compound; symmetry; method; result
K6PCl3; R3, no. 146; HSE06; computed bandgap energy 1.02 eV
ErMo6Se8; R-3, no. 148; r²SCAN; "mass per unit volume 7.45 g/cm3; formation energy ΔEcp relative to the most competing phases 23 meV/atom; total DOS at the Fermi energy 0.50 per eV per atom"